First-principles data

Compound	Symmetry	Case	Theory	e²qQ/h of ²⁷Al [MHz]	Spin-up minus spin-down electron count in the atom's Voronoi cell [electrons]
wurtzite AlN	P63mc	B on Al's site next to Mg on Al's site, charge 0, spin 1/2, about Cs symmetry, nucleus: Al with 4 N at 1.89 to 1.90 Å, 4.6 Å from the atom with the most spin, mean of 2 alike	PBEsol on HSE06 geometries	0.97	0.005